Formula	Symmetry	Theory	Result
CuMg$_{8}$Hg$_{2}$MoTe$_{12}$	P1	r2SCAN+rVV10	shear modulus G 12 GPa; tensile modulus 33 GPa
BeAl$_{6}$As$_{4}$Se$_{4}$	F-43m	r2SCAN+rVV10	bulk modulus B 66 GPa